Calculations on the band of the rock of CH3 bonded to C (mixed with the C-C stretch of CH2 bonded to C and Si; wag of CH2 bonded to C and Si; the lower in wavenumber of 2 such; one mode per cell) at the reacting site before the step O-H* + O-Si(nPr)Cl2* → (O)2Si(nPr)Cl* + HCl (earlier: Si(nPr)Cl3 binds at O-H and loses Cl as HCl) on a-SiO2 surface at a coverage of 4.1 OH/nm² (in-plane cell area of 1.5 nm²) with rev-vdW-DF2 (remark: not checked against measurements; one small patch, and a learned potential made the glass) yield an IR band intensity per simulation cell (electric field along the surface normal) of 0.0 km/mol.